Compound, Space group, Case, Method, Remark, Result
ZrC, Fm-3m, "dissolved Sn, rich limits set by the pure elements or spontaneous vacancies, ignoring other compounds", RPBE on r²SCAN geometries, the same calculation in r2SCAN missed its lab check, "activation energy for C-vacancy-mediated diffusion at equilibrium under Zr-rich conditions, referenced to the most stable site 2.73 eV; equilibrium activation energy for diffusion by the C vacancy mechanism, relative to its most stable site (C-rich limit) 5.36 eV"
MoC, P-6m2, "dissolved Ir, rich limits set by the pure elements or spontaneous vacancies, ignoring other compounds", optB86b-vdW on r²SCAN geometries, the same calculation in r2SCAN missed its lab check; may not be converged with the cell's size; this route is in doubt, "activation energy for C-vacancy-mediated diffusion at equilibrium under Mo-rich conditions, referenced to the most stable site 8.39 eV; equilibrium activation energy for diffusion by the C vacancy mechanism, relative to its most stable site (C-rich limit) 9.74 eV"